First-principles data

We ran HSE06 on amorphous indium zinc oxide (2:1 In:Zn) with one O replaced by N (at an O site originally bonded to In at 2.05 Å, In at 2.11 Å, In at 2.13 Å) (remark: a learned potential made the glass; not checked against measurements, and a related check on crystals missed; one site in one model) and found that its (-1/+1) CTL above the VBM is 1.48 eV.
We ran r2SCAN with HSE06 band edges on a silver atom occupying an yttrium lattice site (AgY) in C-type O3Y2 (on the 8a site with 6 O neighbours at a mean 2.28 Å) (remark: less sure for a partly filled d or f shell; the host's gap may be too narrow) and found that its (-2/-1) CTL above the VBM is 2.65 eV and its (-2/-1) CTL below the CBM is 3.00 eV.
When interstitial Pt in h-BN in P63/mmc is calculated with r2SCAN+rVV10 with HSE06 band edges (remark: a lower state may be missing; spin-orbit coupling matters here, and is left out; less sure for a partly filled d or f shell; the host's gap may be too narrow), the (0/+1) CTL above the VBM is 1.28 eV, the (0/+1) CTL below the CBM is 4.23 eV, the (-2/0) CTL above the VBM is 4.39 eV and the (-2/0) CTL below the CBM is 1.13 eV.
We ran r2SCAN with HSE06 band edges on phosphorus at an interstitial site (P_i) in wurtzite AlN (remark: a lower state may be missing; the host's gap may be too narrow) and found that its (0/+1) CTL above the VBM is 2.52 eV, its (0/+1) CTL below the CBM is 3.08 eV, its (-1/0) CTL above the VBM is 3.57 eV and its (-1/0) CTL below the CBM is 2.03 eV.
We ran DD-RSH-CAM + a hydrogenic model with r2SCAN's band mass on interstitial N in α-SnO in P4/nmm (remark: an unsure finite-size correction; a lower state may be missing; the host's gap may be too wide; this method missed its lab check) and found that its (-1/0) CTL above the VBM is 0.11 eV and its (-1/0) CTL below the CBM is 0.39 eV.
We ran r2SCAN with HSE06 band edges on a ruthenium atom occupying a gallium lattice site (RuGa) in monoclinic Al7GaN8 in Cm, monoclinic (an ordered alloy) (remark: less sure for a partly filled d or f shell; the host's gap may be too narrow) and found that its (-2/-1) CTL above the VBM is 4.30 eV and its (-2/-1) CTL below the CBM is 0.92 eV.
When Pb on S's site in free-standing monolayer 2H-MoS2 is calculated with dielectric-dependent range-separated hybrid r2SCAN (remark: such values missed their lab check), the (-1/0) CTL above the VBM is 2.02 eV, the (-1/0) CTL below the CBM is 0.73 eV, the ε(0/-1) − E_vac is -4.63 eV, the (-2/-1) CTL above the VBM is 2.96 eV, the (-2/-1) CTL below the CBM is -0.21 eV and the ε(-1/-2) − E_vac is -3.70 eV.
When the hydrogen-nitrogen pair (H_i–N_P) in zinc-blende GaP (in its lowest form at each charge) is calculated with DD-r2SCAN (remark: not checked against measurements), the (-1/0) CTL above the VBM is 1.83 eV, the pressure coefficient of the energy separation from the VBM up to the (0/-1) level is -75 meV/GPa and the pressure coefficient of the (0/-1) transition level relative to the conduction band, as depth below the CBM is 57 meV/GPa.